formula, symmetry, system, functional, remark, result
Sc4C3 (scandium carbide), "I-43d, cubic", p-type transport, r2SCAN + SOC, "The undoped crystal's own electrons and holes change the coefficient by 10 μV/K or more up to 10¹⁸ per cm³ at 600 K and up to 10¹⁹ at 900 K, and the second set's often at heavier doping and lower temperature too. Those values hang on the gap, and on giving electrons and holes the same relaxation time. r2SCAN usually makes a gap too narrow. HSE06 gives these bands a gap of 1.01 eV", Seebeck coefficient at 900 K and a carrier concentration of 1e+18 cm⁻³ 295 uV/K; Seebeck coefficient at 900 K and a carrier concentration of 1e+19 cm⁻³ 330 uV/K; Seebeck coefficient at 900 K and a carrier concentration of 1e+20 cm⁻³ 177 uV/K; Seebeck coefficient at 900 K and a carrier concentration of 1e+21 cm⁻³ 61 uV/K
BaCaAl4O8 (barium calcium aluminum oxide), "Imm2, orthorhombic", conduction electrons, HSE06 + SOC, -, Seebeck coefficient at 900 K and a carrier concentration of 1e+18 cm⁻³ -522 uV/K; Seebeck coefficient at 900 K and a carrier concentration of 1e+19 cm⁻³ -326 uV/K; Seebeck coefficient at 900 K and a carrier concentration of 1e+20 cm⁻³ -146 uV/K